Calculated properties

With r2SCAN+rVV10, we obtain for BaBiO2I (P4/nmm) an energy of formation of -1.9 eV per atom.

With DFT-r2SCAN, we obtain for Hf2Pd5Au (P4/mmm) an energy of formation of -0.7 eV per atom.

Calculations on LiNpO4 (Cmmm) with r2SCAN+rVV10 yield an energy of formation of -2.6 eV per atom.

With DFT-r2SCAN, we obtain for ThRuP (I4_1md) an energy of formation of -1.1 eV per atom.

Calculations on aluminium vanadate (Cmcm) with DFT-r2SCAN yield an energy of formation of -2.8 eV per atom.

Calculations on ZrHgCd2 (Cmcm) with DFT-PBE yield an energy of formation of -0.1 eV per atom.

With DFT-r2SCAN, we obtain for Yb2Pd2Cd (P4/mbm) an energy of formation of -0.7 eV per atom.

Calculations on Pb4PtTi3O12 (I4mm) with DFT-r2SCAN yield an energy of formation of -2.1 eV per atom.

With rev-vdW-DF2, we obtain for YTeI (Pmmn) an energy of formation of -1.4 eV per atom.

Calculations on Zr2Sn2S7 (R-3m) with r2SCAN+rVV10 yield an energy of formation of -1.2 eV per atom.

Calculations on Eu2Cu4As5 (I4/mmm) with DFT-r2SCAN yield an energy of formation of -0.6 eV per atom.

With DFT-r2SCAN, we obtain for Be5Al3B4H (R3m) (ISPIN = 1) an energy of formation of 0.0 eV per atom.

Calculations on LiAgO2 (P4/mbm) with DFT-r2SCAN yield an energy of formation of -0.8 eV per atom.

With DFT-r2SCAN, we obtain for magnesium metasilicate (P-1) an energy of formation of -3.0 eV per atom. As measured, MgSiO3 (enstatite, Pbca) has a formation enthalpy of -1548.9 kJ/mol (298 K).

Calculations on iridium diboride (I4/mmm) with r2SCAN+rVV10 yield an energy of formation of 0.0 eV per atom.

With r2SCAN+rVV10, we obtain for Sb2Se2S (R-3m) an energy of formation of -0.3 eV per atom.

With DFT-r2SCAN, we obtain for ThOs2B2 (Fddd) an energy of formation of -0.6 eV per atom.

With HSE06+D3, we obtain for SnS2Cl2 (P2_1/c) an energy of formation of -0.6 eV per atom.

With r2SCAN+rVV10, we obtain for SrSn3S4 (Cm) an energy of formation of -1.0 eV per atom.

With DFT-r2SCAN, we obtain for RaRh2 (P4332) an energy of formation of -0.1 eV per atom.

With DFT-r2SCAN, we obtain for ZnMo2O7 (P2_1) an energy of formation of -2.0 eV per atom.

Calculations on La2BiBr2 (R-3m) with vdW-DF3-opt2 yield an energy of formation of -1.5 eV per atom.

Calculations on Ba2CeO4 (Pbam) with DFT-r2SCAN yield an energy of formation of -3.2 eV per atom.

Calculations on CsInBr2 (Cmcm) with r2SCAN+rVV10 yield an energy of formation of -1.3 eV per atom.

With DFT-PBE, we obtain for Sc2Ir (I4/mmm) an energy of formation of -0.7 eV per atom.

Calculations on LiPt (P-6m2) with DFT-PBE yield an energy of formation of -0.6 eV per atom.

With DFT-PBE, we obtain for LaYRu4 (P-3m1) an energy of formation of -0.2 eV per atom.

With DFT-r2SCAN, we obtain for B2 HfOs an energy of formation of -0.8 eV per atom. Measurements on it find a formation enthalpy of -93.4 kJ/mol.

With DFT-r2SCAN, we obtain for Ni5Cu2 (C2/m) an energy of formation of 0.0 eV per atom.

With DFT-r2SCAN, we obtain for actinium oxybromide (P4/nmm) an energy of formation of -3.3 eV per atom.

With vdW-DF-cx, we obtain for LiTi2S4 (P-3m1) an energy of formation of -1.5 eV per atom.

Calculations on strontium hydride iodide (P4/nmm) with vdW-DF-cx yield an energy of formation of -1.3 eV per atom.